Computed values

DFT-PBEsol gives orthorhombic zirconium titanium nickel silicide (Zr<sub>2</sub>TiNi<sub>2</sub>Si<sub>3</sub>) (space group Cmc2<sub>1</sub>, orthorhombic) a DOS within ~0.4 eV of E<sub>F</sub> of 0.600 states/eV per atom. HSE06+D3(BJ) predicts that trigonal hafnium niobium platinum sulfide (HfNbPtS<sub>6</sub>) (space group P3m1, trigonal) (remark: doubtful: it includes the strain energy of another functional's geometry) has an E<sub>form</sub> of -1.2 eV/atom. DFT-PBEsol predicts that Bi2AlS4I (space group C2/m) has a theoretical density of 5.722 g cm⁻³, a mean nearest-neighbour (NN) spacing of 2.597 angstrom, a unit cell dimension a of 11.96 angstrom, a b of 3.807 angstrom, a unit-cell edge length c of 10.00 angstrom and a β (conventional cell) of 116.8 degrees. MACE-MPA-0 (machine-learned potential) gives ZnAlNO (space group Pmc21) a cell volume per atom of 11 A^3/atom. SCAN gives orthorhombic Ag2 Se3 Si1 (space group Cmc2<sub>1</sub>, orthorhombic) an E<sub>form</sub> of -0.3 eV/atom. DFT-PBEsol predicts that beta-MoB (space group Cmcm) (+1.6% uniaxial strain along [010]) (remark: doubtful: the k-mesh, or the interpolation on it, may be too coarse) has a DOS within ~0.2 eV of E<sub>F</sub> of 0.471 states/eV per atom and an average band velocity magnitude at E<sub>F</sub> of 5.691 10⁵ m/s. DFT-PBEsol predicts that stannite Cu2ZnSiTe4 (space group I-42m) (-3% uniaxial strain along [110]) has a cell volume per atom of 26 A^3/atom. DFT (r2SCAN) gives tetragonal Ta-W compound TaW<sub>7</sub> (space group P4/mmm, tetragonal) a cell volume per atom of 16 A^3/atom. SevenNet-l3i5 (machine-learned potential) predicts that tetragonal strontium rhodium nickel silicide (Sr<sub>2</sub>RhNiSi<sub>2</sub>) (space group P-4m2, tetragonal) has an arithmetic mean of the Voigt and Reuss shear moduli of 16.30 GPa, a Young's modulus (Voigt–Reuss–Hill average) of 40.29 GPa, an elastic stiffness constant C<sub>11</sub> of 86.30 GPa, an elastic stiffness constant C<sub>12</sub> of 19.76 GPa, an elastic stiffness constant C<sub>13</sub> of 13.31 GPa and an elastic stiffness constant C<sub>33</sub> of 20.09 GPa. WC gives trigonal In1 Po2 Sc1 (space group P-3m1, trigonal) (remark: without LO-TO splitting) a maximum zone-center phonon frequency (no LO-TO splitting) of 226 cm⁻¹. PET-OMat-S (machine-learned potential) gives Zr4RhFe (space group I422) an arithmetic mean of the Voigt and Reuss shear moduli of 16.58 GPa, a Young's modulus (Voigt–Reuss–Hill average) of 47.47 GPa, an elastic stiffness constant C<sub>11</sub> of 147.4 GPa, an elastic stiffness constant C<sub>12</sub> of 127.3 GPa, an elastic stiffness constant C<sub>13</sub> of 88.15 GPa and an elastic stiffness constant C<sub>33</sub> of 140.9 GPa. DFT-PBEsol predicts that orthorhombic O8 P1 Sc2 Ta1 (space group Cmmm, orthorhombic) (under 6 GPa pressure) has a directional harmonic mean hole mass ⟨1/m<sub>h</sub>*⟩⁻¹ of 2.405 m₀. DFT-PBEsol gives tetragonal Ba2 H2 Se1 (space group I4/mmm, tetragonal) (remark: without LO-TO splitting) a maximum zone-center phonon frequency (no LO-TO splitting) of 858 cm⁻¹. hybrid DFT (HSE06) predicts that trigonal Mo1 Se3 Te3 Ti2 (space group P3m1, trigonal) has a calculated band-gap energy of 0.0 eV. hybrid DFT (HSE06) gives Nb2MoO8 (space group Cmm2) (on the lattice of V2MoO8) an electron effective mass of 0.85 m₀. DFT-PBEsol gives monoclinic ordered Cd<sub>2</sub>Sn<sub>0.5</sub>Si<sub>0.5</sub>O<sub>4</sub> (space group P2/m, monoclinic) (under 3 GPa pressure) an electron effective mass of 0.17 m₀.